Simulation summary

r2SCAN+rVV10 predicts that delafossite AlCuO2(01-12) surface (space group R-3m, #166) has an E_surf of 1.31 J/m2. r2SCAN gives Bi2Ni2Pr(1 1 1) surface (space group P4/nmm, #129) (without spin polarization) an E_surf of 0.77 J/m2. r2SCAN+rVV10 predicts that Y4CI5(2 0 -1) surface (space group C2/m, #12) has an E_surf of 0.32 J/m2. r2SCAN gives MgSc2N(10-10) surface (space group P63/mmc, #194) an E_surf of 1.17 J/m2. r2SCAN gives AlFeHf(0 1 1) surface (space group Amm2, #38) an E_surf of 2.21 J/m2. r2SCAN predicts that FeMn4Ge3(11-22) surface (space group P-31m, #162) has an E_surf of 1.31 J/m2. r2SCAN gives MoTa18Ge11(2 0 -1) surface (space group C2, #5) an E_surf of 1.71 J/m2. r2SCAN predicts that MoTi2Ge6(1 0 0) surface (space group C222, #21) has an E_surf of 1.49 J/m2. r2SCAN+rVV10 predicts that the (001) surface of Ir4Si5 (space group P21/m) has an E_surf of 2.28 J/m2. r2SCAN+rVV10 predicts that Sn2Cd2Sb3P(0 0 1) surface (space group C2, #5) has an E_surf of 0.57 J/m2. r2SCAN predicts that TaCuNa2Se4(2 1 0) surface (space group P-42m, #111) (remark: perhaps lowered by a distortion) has an E_surf of 0.24 J/m2. r2SCAN gives V-phase Ni4Nb4Si7(3 2 1) surface (without spin polarization) an E_surf of 2.15 J/m2. r2SCAN gives Pd8Fe3(0 1 0) surface (space group Cmmm, #65) an E_surf of 1.83 J/m2. r2SCAN predicts that Co3Ge2(0001) surface (space group R-3m, #166) has an E_surf of 1.37 J/m2. r2SCAN+rVV10 predicts that Pb3La5(11-22) surface (space group P63/mcm, #193) has an E_surf of 0.92 J/m2. r2SCAN gives the (116) surface of CaCo2Si3 (space group I4/mmm) (no spin) an E_surf of 1.51 J/m2. r2SCAN gives the (001) surface of Cu2InBSe4 (space group I-42m) (remark: may be polar) an E_surf of 1.13 J/m2. r2SCAN+rVV10 predicts that Ga4K2O7(11-21) surface (space group P-31m, #162) has an E_surf of 1.26 J/m2. r2SCAN predicts that Zn24Mg11PbO36(0 1 0) surface (space group Fmm2, #42) has an E_surf of 1.03 J/m2. r2SCAN gives the (001) surface of Sc7Pd2Te2 (space group Imm2) an E_surf of 0.99 J/m2. r2SCAN+rVV10 predicts that SnMgAsP(1 0 3) surface (space group I212121, #24) (remark: may be polar) has an E_surf of 0.92 J/m2. r2SCAN gives AlW(3 3 1) surface (space group Fd-3m, #227) an E_surf of 2.38 J/m2. r2SCAN gives Ti16C5N3(1 0 0) surface (space group Cm, #8) an E_surf of 2.38 J/m2. r2SCAN predicts that the (310) surface of Ca4GeSiO8 (space group F-43m) (remark: perhaps lowered by a distortion) has an E_surf of 0.99 J/m2.